Calculated properties

crystal, space group, case, method, remark, result
ZnIn2SnO6 (zinc indium tin oxide), R3, "neutral Zn-on-In antisite defect (ZnIn) (site 1 of 2), simulation box of 40 atoms", HSE, -, computed widest gap near the Fermi level 2.493 eV; computed gap between filled and empty levels 0.000 eV; net spin moment of the cell 1 μB; largest spin moment on one atom 0.137 μB
IrNi7GeSi7, Pm, "Zn substituting for Ni (site 7 of 7), 1 in 14", HSE, -, substitution energy 2.01 eV
MgYAl4, P-3m1, "Au substituting for Mg, 1 in 6", r²SCAN, -, substitution energy -0.14 eV
orthorhombic Bi2SiO5, Cmc21, "Se incorporated on the O sublattice (SeO) (1-fold site), 1 of 20 replaced", r²SCAN, -, computed widest gap near the Fermi level 2.814 eV; computed gap between filled and empty levels 2.814 eV
WCo, R-3m, -, r²SCAN, -, magnetic moment 0.79 μB/atom
L12 NbRh3(111) slab, -, 11.1 Å thick, HSE12+SOC, doubtful: it includes the strain energy of another functional's geometry, surface energy 2.73 J/m2
In5Al2N3As4, R3m, -, GGA-PBEsol, -, density of states within about 0.4 eV of the Fermi level 0.085 states/eV per atom
Ta3Mn3Co3Al2Ga, Imm2, -, GGA-PBEsol, -, transverse speed of sound in a polycrystal 3.370 km/s; elastic Debye temperature 478.9 K
intermetallic RhSn, P-3m1, "Co incorporated on the Rh sublattice (CoRh), 1 of 18 replaced", HSE, -, substitution energy 1.82 eV
Y4GeBiSe2, P2/m, "Pb substituting for Bi, 1 in 4", r²SCAN+SOC, doubtful: it includes the strain energy of another functional's geometry, substitution energy 0.56 eV
perovskite CsCdF3, -, "Al incorporated on the Cd sublattice (AlCd), 1 of 7 replaced", r²SCAN, -, lattice constant a 4.465 Å; mean distance from the doped site to its 6 nearest neighbours 1.846 Å; change in volume per atom -1.502 %
RbNa5As2 (rubidium sodium arsenide), P3m1, -, DFT-LDA, -, reflectance at 589 nm 38.45 %; refractive index at 589 nm 3.163; extinction coefficient at 589 nm 1.796; refractive index at 193 nm 0.620; extinction coefficient at 193 nm 1.248